Calculated properties

When cubic IrRuNb6 (Pm-3, No. 200) is calculated with revTPSS (remark: doubtful: it includes the strain energy of another functional's geometry), the formation enthalpy is -0.3 eV/atom.
We ran AM05 on tetragonal InPdAu2 (I4/mmm, No. 139) (remark: doubtful: it includes the strain energy of another functional's geometry) and found that its formation enthalpy is -0.3 eV/atom.